Computed values

Calculations on GeSiN2O (space group Cm) (-0.8% biaxial strain in the (100) plane) with DFT (PBE) yield a strain normal to the (100) plane of 0.382 %.
With HSE06@PBE, we obtain for ordered In0.5Ga0.5Se (space group P63mc, no. 186) (under biaxial strain of -0.5% in the (0001) plane) a theoretical band gap of 1.20 eV.
With DFT (PBEsol), we obtain for molybdenum phosphide (MoP) (space group I41md, no. 109) a formation energy of -0.71 eV per atom.
Calculations on GeSc2Se4 (space group I-4m2) with DFT (PBE) yield a hole mass (harmonic mean over directions) of 0.497 m_e.
Calculations on Ta2ZrCN2 (space group Cm, no. 8) with vdW-DF yield a formation energy of -1.12 eV per atom.
Calculations on sodium tantalum niobium oxide (Na2TaNbO6) (space group R3, no. 146) (under biaxial strain of +0.75% in the (0001) plane) with DFT (PBE) (remark: doubtful: the k-points may have missed a band edge, or a crossing of bands) yield a mean electron effective mass of 2.98 electron masses.
With DFT (PBEsol), we obtain for zirconium molybdenum nitride (ZrMoN2) (space group P-6m2, no. 187) a density of 7.111 g/cm³, a mean distance to the nearest neighbour of 2.092 Å, a lattice constant a of 3.624 Å, a lattice constant c of 4.418 Å and a mean distance from the Mo site to its 5 nearest neighbours of 2.139 Å.
Calculations on ordered Al0.75In0.25P (space group Pm-3m, no. 221) with DFT (PBEsol) yield a density of 3.861 g/cm³, a mean distance to the nearest neighbour of 2.581 Å, a lattice constant a of 5.161 Å and a mean distance from the P site to its 6 nearest neighbours of 2.581 Å.
With DFT (PBE), we obtain for NbVO5 (space group Cm) (+6.75% shear strain between [010] and [100]) a mean electron effective mass of 1.60 electron masses.
Calculations on scandium aluminum oxide (ScAl3O6) (space group P-3m1, no. 164) (under biaxial strain of -2% in the (0001) plane) with hybrid DFT (HSE06) yield a theoretical smallest direct gap of 6.333 eV.
Calculations on niobium nickel tin silicide (Nb8Ni2SnSi) (space group P422, no. 89) with vdW-DF yield a density of states within about 0.4 eV of the Fermi level of 0.874 states/eV per atom.
Calculations on ordered Ge1.5Sn1.5N4 (space group Pm, no. 6) with HSE06@PBE yield a theoretical smallest direct gap of 1.685 eV.